* α-Al₂O₃ (No. 167), La_Al–La_Al, lowest-energy configuration for each charge state: r²SCAN (remark: the supercell may bias an open shell's anisotropy; not checked against measurements) min eig(Pij), elastic dipole tensor, q = +1, EF − E_VBM = 0 (positive for expansion) 41.8 eV, intermediate principal value of the elastic dipole tensor (positive = expansive) for charge state +1, Fermi level at the VBM 61.6 eV, maximum eigenvalue of the elastic dipole tensor Pij for q = +1 and EF = E_VBM (positive = expansive) 66.8 eV
* gaseous Fe(CO)4, name: tetracarbonyliron: G0W0@ωB97X-D3(BJ)//ωB97X-D3(BJ) (remark: not checked against measurements; a ground state's spin is unsure) IE of occupied level 13, numbered from the top with degenerate levels merged 16.7 eV, IE of occupied level 14, numbered from the top with degenerate levels merged 18.9 eV, IE of occupied level 15, numbered from the top with degenerate levels merged 19.3 eV, IE of occupied level 16, numbered from the top with degenerate levels merged 19.5 eV, IE of occupied level 17, numbered from the top with degenerate levels merged 35.0 eV